At the MS2 level, orthorhombic Cs2AgF4 (Cmce) shows a spin magnetic moment of Ag of 0.57 Bohr magnetons.